Simulation summary

Calculations on SnTi8 (I4/mmm, #139) with r2SCAN+rVV10 yield a ρ_calc of 5.27 g cm⁻³, a decomposition energy ΔEd (compound minus competing phases) of 40 meV atom⁻¹, an energy of cohesion of 4.88 eV per atom and an electronic density of states at the Fermi level N(EF) of 1.02 per eV per atom.
With r2SCAN+rVV10, we obtain for As2Te3O11 (P-1, #2) a modulus of elasticity in shear of 21 GPa and an elastic modulus (E) of 53 GPa.